Within r2SCAN+U+rVV10, NiSnF6·6H2O (R-3, rhombohedral) is found to have a calculated energy gap of 4.19 eV.
Within DFT (r2SCAN), Cs5BiMo4O16 (C2/c, monoclinic) is found to have a calculated energy gap of 4.03 eV.
ScZr12Al3 (P4/mmm, tetragonal) was studied in DFT (r2SCAN), where its calculated energy gap equals 0.00 eV.
Within hybrid DFT (HSE06), BaUTaO6 (P-31c, trigonal) is found to have a calculated energy gap of 3.57 eV.
Within hybrid DFT (HSE06), Cs3Cd2MnBr9 (P-3m1, trigonal) is found to have a calculated energy gap of 2.07 eV.
KSmP2S6 (P21, monoclinic) was studied in hybrid DFT (HSE06) (remark: 4f levels left out), where its calculated energy gap equals 3.57 eV.
Tm2ZnS4 (Pnma, orthorhombic) was studied in hybrid DFT (HSE06) (remark: 4f levels left out), where its calculated energy gap equals 3.37 eV. When it is measured, the band gap is 3.6 eV (olivine type).
Within hybrid DFT (HSE06), La2MgTcO6 (C2/m, monoclinic) is found to have a calculated energy gap of 3.20 eV.
K3PbIrO6 (R-3c) was studied in DFT (r2SCAN), where its calculated energy gap equals 0.67 eV.
NiInGaO4 (Imma, orthorhombic) was studied in hybrid DFT (HSE06), where its calculated energy gap equals 2.87 eV.
Within hybrid DFT (HSE06), Mg2PSe (Cmmm, orthorhombic) is found to have a calculated energy gap of 1.93 eV.
Hf2Co3Si4 (Cmce, orthorhombic) was studied in DFT (r2SCAN), where its calculated energy gap equals 0.00 eV.
Within hybrid DFT (HSE06), FrHg3F9 (P6/mmm, hexagonal) is found to have a calculated energy gap of 0.00 eV.
Within hybrid DFT (HSE06), Tl3RhO3 (P21/m, monoclinic) is found to have a calculated energy gap of 0.51 eV.
Within DFT (r2SCAN), Pr5Sn3 (I4/mcm) (remark: 4f levels left out) is found to have a calculated energy gap of 0.00 eV.
Within hybrid DFT (HSE06), C5H6Br2S5 (P-1, triclinic) is found to have a calculated energy gap of 2.31 eV.
BaMnCm2S5 (I4/mcm, tetragonal) was studied in hybrid DFT (HSE06), where its calculated energy gap equals 2.29 eV.
RbNa2AcCl6 (R3, rhombohedral) was studied in hybrid DFT (HSE06), where its calculated energy gap equals 6.48 eV.
Within hybrid DFT (HSE06), InPuO4(OH)2 (P-1) is found to have a calculated energy gap of 3.02 eV.
Within hybrid DFT (HSE06), CsTlCaBr6 (P312, trigonal) is found to have a calculated energy gap of 2.82 eV.
Within hybrid DFT (HSE06), RbK2Zn2F7 (I4/mmm, tetragonal) is found to have a calculated energy gap of 6.66 eV.
Within DFT (r2SCAN), Ni2P (Fm-3m, cubic) is found to have a calculated energy gap of 0.00 eV. In experiments on Ni2P (P-62m), the band gap is 0 eV (metallic, no gap).
Within hybrid DFT (HSE06), Eu3V2O8 (C2, monoclinic) is found to have a calculated energy gap of 1.38 eV.
Within r2SCAN+rVV10, PdAu2F8 (C2/m, monoclinic) is found to have a calculated energy gap of 0.44 eV.
Within GW (G0W0 from HSE06), Pd2S3 (Pmmn, orthorhombic) is found to have a calculated energy gap of 1.15 eV.
Within DFT (r2SCAN), Pd5Cu4Ag (P4/mmm, tetragonal) is found to have a calculated energy gap of 0.00 eV.
Within hybrid DFT (HSE06), Fr4RbP4 (Cm) is found to have a calculated energy gap of 0.49 eV.
Within DFT (r2SCAN), Zr5FeZn4 (P4/mmm) is found to have a calculated energy gap of 0.00 eV.
Cd3V2O8 (Cmce, orthorhombic) was studied in hybrid DFT (HSE06), where its calculated energy gap equals 4.27 eV.
C2H5ClN4 (P21/c, monoclinic) was studied in hybrid DFT (HSE06), where its calculated energy gap equals 5.76 eV.
ScTi2NbN4 (P2/m, monoclinic) was studied in hybrid DFT (HSE06), where its calculated energy gap equals 0.00 eV.
FrRb2At3 (P-3m1, trigonal) was studied in r2SCAN+rVV10, where its calculated energy gap equals 3.42 eV.